lanthanum orthotantalate (P$\bar{4}$m2) / DFT-PBEsol (remark: doubtful: it includes the strain energy of another functional's geometry) / ΔE$_f$ -3.01 eV/atom